{"formula": "SiCl₂ on Si-terminated tetragonal MoSi₂(112) in the presence of preadsorbed nitrogen (7.3 × 10¹⁴ atoms/cm²)", "case": "supercell area of 1.24 nm²", "xc": "rev-vdW-DF2", "remark": "the surface itself rearranges; the layer has a lower arrangement that the search missed; may include a further rebuilding of the surface", "d_min(Si_ads-Si_surf) [Å]": 2.39, "Cl-Si bond length of the adsorbed species [Å]": 2.08}